Computed values

Compound; Space group; Case; Method; Result
Al2Mg2Se3Te2; P-3m1; -; PBEsol+D3(BJ); ΔHf -0.82 eV per atom
ScSbSeTe2; C2/m; neutral Te vacancy (next to 3 Sb), 30-atom cell; HSE06+D3(BJ); density of electronic states g(E) within roughly 0.4 eV on either side of the Fermi level 0.145 states/eV per atom
Bi3NbO7; C2221; neutral Nb vacancy, 44-atom cell; r2SCAN meta-GGA; "cell spin magnetic moment 1 μB; largest single-site spin moment (m_max) 0.152 μB"
F6TaTl; R-3m; -; r2SCAN meta-GGA; electron effective mass m* 2.35 m_0
Ca6S5 (010) surface; C2/m; 6.0 Å thick film; SOGGA; γ_surf 1.05 J/m^2
SrLaAgSe3; P21/m; (010) surface, 8.5 Å film; r2SCAN meta-GGA; electron affinity (EA) 3.03 eV
BaMgCu2; P63/mmc; -; HSE06 hybrid DFT; density of electronic states g(E) within roughly 0.4 eV on either side of the Fermi level 0.447 states/eV per atom
IrMgNa2O4; P2/m; -; HSEsol; "density of electronic states g(E) within roughly 0.4 eV on either side of the Fermi level 0.014 states/eV per atom; largest single-site spin moment (m_max) 0.563 μB"